First-principles data

| compound | symmetry | case | method | remark | zero-field splitting D (spin-spin part only) [MHz] | size of the zero-field splitting E (spin-spin part only) [MHz] |
|---|---|---|---|---|---|---|
| 4H-SiC | P63mc | Be on Si's site next to Ti on Si's site, 4H polytype, charge 0, spin 1, on the hexagonal site of Si and the quasi-cubic site of Si, about Cs symmetry | hybrid DFT (HSE06) | such values missed their lab check; not corrected for spin contamination | 2072 | 427 |
| cubic diamond (carbon) | - | Mg–O defect pair (Mg<sub>C</sub>–O<sub>C</sub>), charge +2, spin 1, about C3v symmetry | r²SCAN on HSE06 geometries | such values missed their lab check; not corrected for spin contamination | 2128 | 0.00 |